formula, space group, observed, theory, result
α-bismuth telluride, -, "density = 7.7 g/cm³ (tetradymite), cohesive energy = 2.34 eV per atom (heats of formation)", r²SCAN+rVV10, ρ_calc 7.59 g cm⁻³; E_hull (compound itself excluded from the hull) -64 meV/atom; cohesive energy 2.79 eV/atom
Sr₂GdRuO₆, "P2₁/c, No. 14", -, r2SCAN meta-GGA, ρ_calc 6.32 g cm⁻³; E_hull (compound itself excluded from the hull) -15 meV/atom; cohesive energy 5.78 eV/atom
NaTlO₂, "R-3m, No. 166", -, r2SCAN meta-GGA, ρ_calc 8.03 g cm⁻³; E_hull (compound itself excluded from the hull) -152 meV/atom; cohesive energy 3.41 eV/atom
Cu2Sb-type manganese aluminum germanide, "P4/nmm, No. 129", density = 5.65 g/cm³ (tetragonal), r2SCAN meta-GGA, ρ_calc 5.77 g cm⁻³; E_hull (compound itself excluded from the hull) 19 meV/atom; cohesive energy 3.76 eV/atom; total density of states (TDOS) at EF 0.31 per eV per atom
K₂NaAlO₃, "C2/m, No. 12", -, r2SCAN meta-GGA, ρ_calc 2.66 g cm⁻³; E_hull (compound itself excluded from the hull) 52 meV/atom; cohesive energy 4.29 eV/atom
WC-type osmium monoboride, -, -, r2SCAN meta-GGA, ρ_calc 16.18 g cm⁻³; E_hull (compound itself excluded from the hull) -16 meV/atom; cohesive energy 7.42 eV/atom; total density of states (TDOS) at EF 0.24 per eV per atom
anti-K2NiF4-type Ca₄Bi₂O, -, -, r2SCAN meta-GGA, ρ_calc 5.33 g cm⁻³; E_hull (compound itself excluded from the hull) -59 meV/atom; cohesive energy 3.98 eV/atom
Cd2WMoO8, I-4, -, r2SCAN meta-GGA, ρ_calc 7.03 g cm⁻³; E_hull (compound itself excluded from the hull) 13 meV/atom; cohesive energy 5.20 eV/atom